## ScSr2O3Cl [P4/nmm]
SevenNet-l3i5+D3(BJ) (machine-learned potential) results
lowest optical phonon at the zone centre (negative if imaginary): 49.26 cm⁻¹

## SnPdLa [P-6m2]
DFT-PBEsol results
elastic Debye temperature: 208.4 K

## ordered Mg0.75Cd0.25S0.25Te0.75 [R3m]
r2SCAN+D3(BJ)-ATM results
static dielectric constant: 8

## Al3Ga3P2Sb4 [P3m1], +1.5% uniaxial strain along [11-20]
DFT (LDA) results
energy relative to the unstrained cell: 1.381 meV/atom
uniaxial stress, positive in tension: 1.267 GPa

## ordered Hf0.5Ti1.5CAs [P3m1]
DFT-PBEsol results
phonon-limited resistivity at 300 K: 36 μΩ cm

## orthorhombic Cu2GeSe3 [Imm2], +1% biaxial strain in the (001) plane, other dimensions held
PET-MAD-S 1.6 (machine-learned potential) results
remark: without LO-TO splitting
highest zone-center phonon frequency: 255 cm-1

## GaCsAsH [P3m1], on the lattice of CsGaPH
DFT-PBEsol results
lowest optical phonon at the zone centre (negative if imaginary): 69.39 cm⁻¹

## Ga7P2As2Sb3 [R3m]
PET-OMat-S (machine-learned potential) results
bulk modulus: 54 GPa

## Cu3Ir4 [R3], at 10 GPa
DFT-r2SCAN results
remark: without LO-TO splitting
highest zone-center phonon frequency: 238 cm-1

## Ag5Zn [P-6m2]
optB86b-vdW results
density of states within about 0.2 eV of the Fermi level: 0.294 states/eV per atom

## NaPt2Se3 [R-3m]
evGW0@r2SCAN results
computed band gap: 1.6 eV

## MoN [P63/mmc], +1.5% uniaxial strain along [0001]
BEEF-vdW results
computed band gap: 0.0 eV
experiment: unstrained MoN (phase not stated): band gap 0 eV (a metal, no gap)

## Nb3SeS8 [C2/m]
r2SCAN+D3(BJ) results
formation energy: -0.8 eV/atom

## ScTlCl2F4 [C2/m]
DFT (LDA) results
computed band gap: 1.8 eV

## Ba2FeO3 [Immm]
PET-OMat-S (machine-learned potential) results
lowest optical phonon at the zone centre (negative if imaginary): 86.74 cm⁻¹

## Ba2NiGe [R3m]
HSE12 results
density of states within about 0.2 eV of the Fermi level: 0.367 states/eV per atom
mean Fermi velocity: 4.441 10⁵ m/s

## InPdPtY [F-43m]
DFT-PBEsol results
volume: 19 Å³/atom

## Bi3AsO4F4 [P1]
SevenNet-0+D3(BJ) (machine-learned potential) results
bulk modulus: 26 GPa

## LiRbO [P4/nmm]
DFT-PBEsol results
remark: doubtful
static dielectric constant: 10

## PbAu3Sr2 [R-3m], on the lattice of Sr2Au3Ge
DFT-r2SCAN results
mean distance to the nearest neighbour: 2.998 Å
mean distance from the Pb site to its 6 nearest neighbours: 2.839 Å

## GaPdSrBa [R3m], at 2 GPa
DFT-PBEsol results
lattice constant a: 4.381 Å
lattice constant c: 22.91 Å
density: 5.247 g/cm³
mean distance to the nearest neighbour: 2.885 Å

## InGa2Te2Se [Cm], -1.5% biaxial strain in the (001) plane
r2SCAN+D3(BJ) results
lowest optical phonon at the zone centre (negative if imaginary): 36.43 cm⁻¹

## GaAl3As2PSb [Pm], -0.5% biaxial strain in the (001) plane
DFT-HSE06 results
lowest optical phonon at the zone centre (negative if imaginary): 58.78 cm⁻¹

## CdCuAgSiSe4 [I-4], on the lattice of AgCuZnSiSe4
AM05 results
computed smallest direct gap: 0.531 eV